| Compound | Symmetry | System | Theory | Smallest-magnitude principal value of the ¹³C hyperfine tensor [MHz] | A(¹³C) principal value (second largest in magnitude) [MHz] | Principal ¹³C hyperfine coupling constant of largest magnitude [MHz] | Core-polarization correction to the ¹³C Fermi-contact hyperfine coupling [MHz] |
|---|---|---|---|---|---|---|---|
| 4H-SiC | - | vanadium-for-silicon substitution complexed with antisite silicon on the carbon sublattice, 4H polytype, charge 0, spin 1/2, on the quasi-cubic site of C and the quasi-cubic site of Si, about C1 symmetry, nucleus: C with 3 Si at 1.85 to 1.86 Å and 1 V at 1.97 Å, 1.97 Å from the atom with the most spin | HSE06 | -9.58 | -16.7 | -17.4 | 1.06 |
| C | Fd-3m | Al on C's site next to a vacancy of C, charge 0, spin 1/2, about Cs symmetry, nucleus: C with 3 C at 1.51 to 1.53 Å and 1 Al at 1.98 Å, 4.04 Å from the atom with the most spin | HSE06 | 40.1 | 42.4 | 93.2 | -19.1 |